Q: What does r2SCAN+rVV10 give for the band of the antisymmetric N-H stretch of weakly hydrogen-bonded NH2 bonded to Hf and Si (one mode per cell) at the reacting site after the step N-HfCl3* + NH3 → N-HfCl2(NH2)* + HCl (earlier: HfCl4 binds at N-H and loses Cl as HCl) on β-Si3N4(0001) surface terminated with 6.0 NH2 and 6.0 NH per nm² (supercell cross-section 1.5 nm²) (remark: such values missed their lab check in r2SCAN+rVV10; the product may have lower forms; rough for a hydrogen-bonded group)?
A: The Morse-estimated fundamental ν01 is 3424 cm^-1.

Q: What does r2SCAN+rVV10 give for the band of the O-H stretch of weakly hydrogen-bonded OH bonded to two Hf (2 modes per cell) at the reacting site after the step O-H* + HfCl4 → O-HfCl3* + HCl on hydroxylated monoclinic HfO2(001), with 7.6 bridging OH per nm² (1.1 nm² cell) (remark: such values missed their lab check in r2SCAN+rVV10; the product may have lower forms; rough for a hydrogen-bonded group)?
A: The Morse-estimated fundamental ν01 is 3544 cm^-1.